HSE06 hybrid DFT run on C_O with added F near the a-Al₂O₃/a-InGaZnO₄ interface, 2.8 Å into the amorphous InGaZnO4 from interface 1 (remark: one site in one model; one charge is only metastable; includes a wider rearrangement of the stack; an unsure charge correction; this method missed its lab check) finished: thermodynamic transition level ε(+5/+4) relative to the valence band maximum of amorphous InGaZnO₄ = 3.95 eV
HISS run on interstitial C near the a-SiO₂/a-InGaZnO₄ interface, 1.4 Å into the amorphous InGaZnO4 from interface 2, bonded to 1 Ga + 2 O at charge +2, bonded to 2 O + 1 Zn at charge 0 (remark: one site in one model; a metastable level in HSE06; includes a wider rearrangement of the stack; the defect moves or rebonds away from this site; not converged with the cell's size; the same calculation in HSE06 missed its lab check) finished: thermodynamic transition level ε(+1/0) relative to the valence band maximum of amorphous InGaZnO₄ = 1.95 eV